Calculated properties

HfZr3N2 (space group Amm2), O substituting for N (next to 1 Hf and 5 Zr), 1 in 8 by MACE-MPA-0 (machine-learned potential) => ΔE$_{sub}$ -1.60 eV
Sr$_2$InSn (space group P2$_1$/m), (100) face, film thickness 12.5 Å by HSE06 => theoretical electronic band gap 0.00 eV